First-principles data

Task: estimate the binary-encounter-Bethe (BEB) theory on G0W0 levels//ωB97X-D3(BJ) result for gaseous GeF2Cl (name: chlorodifluorogermyl radical) (remark: not checked against measurements).
Answer: total electron-impact ionization cross section at 12 eV 0.0558 Å², total electron-impact ionization cross section at 15 eV 0.534 Å², total electron-impact ionization cross section at 20 eV 2.17 Å², total electron-impact ionization cross section at 30 eV 4.85 Å², total electron-impact ionization cross section at 50 eV 7.33 Å² and total electron-impact ionization cross section at 70 eV 8.10 Å²

Task: estimate the binary-encounter-Bethe (BEB) theory on G0W0 levels//ωB97X-D3(BJ) result for gaseous W(CF3)Cl5 (name: pentachloro(trifluoromethyl)tungsten) (remark: not checked against measurements).
Answer: total electron-impact ionization cross section at 12 eV 0.261 Å², total electron-impact ionization cross section at 15 eV 2.67 Å², total electron-impact ionization cross section at 20 eV 8.30 Å², total electron-impact ionization cross section at 30 eV 16.6 Å², total electron-impact ionization cross section at 50 eV 23.8 Å² and total electron-impact ionization cross section at 70 eV 25.7 Å²

Task: estimate the binary-encounter-Bethe (BEB) theory on G0W0 levels//ωB97X-D3(BJ) result for gaseous BMe2(SiCl3) (name: dimethyl(trichlorosilyl)borane) (remark: not checked against measurements).
Answer: total electron-impact ionization cross section at 12 eV 0.269 Å², total electron-impact ionization cross section at 15 eV 2.54 Å², total electron-impact ionization cross section at 20 eV 7.87 Å², total electron-impact ionization cross section at 30 eV 15.1 Å², total electron-impact ionization cross section at 50 eV 20.5 Å² and total electron-impact ionization cross section at 70 eV 21.4 Å²

Q: What does binary-encounter-Bethe (BEB) theory on G0W0 levels//ωB97X-D3(BJ) give for gaseous ZrOBr2 (name: dibromooxozirconium) (remark: not checked against measurements)?
A: The total electron-impact ionization cross section at 12 eV is 0.467 Å², the total electron-impact ionization cross section at 15 eV is 2.90 Å², the total electron-impact ionization cross section at 20 eV is 6.44 Å², the total electron-impact ionization cross section at 30 eV is 10.7 Å², the total electron-impact ionization cross section at 50 eV is 13.7 Å² and the total electron-impact ionization cross section at 70 eV is 14.2 Å².

Q: What does binary-encounter-Bethe (BEB) theory on G0W0 levels//ωB97X-D3(BJ) give for gaseous CH2ClI (name: chloroiodomethane) (remark: not checked against measurements)?
A: The total electron-impact ionization cross section at 12 eV is 0.870 Å², the total electron-impact ionization cross section at 15 eV is 2.65 Å², the total electron-impact ionization cross section at 20 eV is 5.45 Å², the total electron-impact ionization cross section at 30 eV is 9.03 Å², the total electron-impact ionization cross section at 50 eV is 11.4 Å² and the total electron-impact ionization cross section at 70 eV is 11.6 Å².

Task: estimate the binary-encounter-Bethe (BEB) theory on G0W0 levels//ωB97X-D3(BJ) result for gaseous AlOCl (name: chlorooxoaluminium) (remark: not checked against measurements).
Answer: total electron-impact ionization cross section at 12 eV 0.334 Å², total electron-impact ionization cross section at 15 eV 1.25 Å², total electron-impact ionization cross section at 20 eV 3.14 Å², total electron-impact ionization cross section at 30 eV 5.60 Å², total electron-impact ionization cross section at 50 eV 7.58 Å² and total electron-impact ionization cross section at 70 eV 7.96 Å²

Q: What does binary-encounter-Bethe (BEB) theory on G0W0 levels//ωB97X-D3(BJ) give for gaseous ZnCl2(OH2) (name: aquadichlorozinc) (remark: not checked against measurements)?
A: The total electron-impact ionization cross section at 12 eV is 0.262 Å², the total electron-impact ionization cross section at 15 eV is 1.85 Å², the total electron-impact ionization cross section at 20 eV is 4.41 Å², the total electron-impact ionization cross section at 30 eV is 8.09 Å², the total electron-impact ionization cross section at 50 eV is 11.2 Å² and the total electron-impact ionization cross section at 70 eV is 12.0 Å².

Q: What does binary-encounter-Bethe (BEB) theory on G0W0 levels//ωB97X-D3(BJ) give for gaseous HfF4(PMe3) (name: tetrafluoro(trimethylphosphine)hafnium) (remark: not checked against measurements)?
A: The total electron-impact ionization cross section at 12 eV is 0.226 Å², the total electron-impact ionization cross section at 15 eV is 1.11 Å², the total electron-impact ionization cross section at 20 eV is 5.37 Å², the total electron-impact ionization cross section at 30 eV is 12.1 Å², the total electron-impact ionization cross section at 50 eV is 18.3 Å² and the total electron-impact ionization cross section at 70 eV is 20.3 Å².

Task: estimate the binary-encounter-Bethe (BEB) theory on G0W0 levels//ωB97X-D3(BJ) result for gaseous AsBr3 (name: arsenic tribromide) (remark: not checked against measurements).
Answer: total electron-impact ionization cross section at 12 eV 0.975 Å², total electron-impact ionization cross section at 15 eV 3.90 Å², total electron-impact ionization cross section at 20 eV 8.25 Å², total electron-impact ionization cross section at 30 eV 13.4 Å², total electron-impact ionization cross section at 50 eV 16.6 Å² and total electron-impact ionization cross section at 70 eV 16.6 Å²

Task: estimate the binary-encounter-Bethe (BEB) theory on G0W0 levels//ωB97X-D3(BJ) result for gaseous MgFCl (name: chlorofluoromagnesium) (remark: not checked against measurements).
Answer: total electron-impact ionization cross section at 12 eV 0.0155 Å², total electron-impact ionization cross section at 15 eV 0.894 Å², total electron-impact ionization cross section at 20 eV 2.63 Å², total electron-impact ionization cross section at 30 eV 4.85 Å², total electron-impact ionization cross section at 50 eV 6.62 Å² and total electron-impact ionization cross section at 70 eV 6.98 Å²

Q: What does binary-encounter-Bethe (BEB) theory on G0W0 levels//ωB97X-D3(BJ) give for gaseous Cd(OH)2 (name: dihydroxocadmium) (remark: not checked against measurements)?
A: The total electron-impact ionization cross section at 12 eV is 0.225 Å², the total electron-impact ionization cross section at 15 eV is 1.07 Å², the total electron-impact ionization cross section at 20 eV is 2.65 Å², the total electron-impact ionization cross section at 30 eV is 5.27 Å², the total electron-impact ionization cross section at 50 eV is 7.82 Å² and the total electron-impact ionization cross section at 70 eV is 8.67 Å².

Task: estimate the binary-encounter-Bethe (BEB) theory on G0W0 levels//ωB97X-D3(BJ) result for gaseous GeH3Cl (name: chlorogermane) (remark: not checked against measurements).
Answer: total electron-impact ionization cross section at 12 eV 0.0975 Å², total electron-impact ionization cross section at 15 eV 1.18 Å², total electron-impact ionization cross section at 20 eV 3.33 Å², total electron-impact ionization cross section at 30 eV 6.14 Å², total electron-impact ionization cross section at 50 eV 8.01 Å² and total electron-impact ionization cross section at 70 eV 8.15 Å²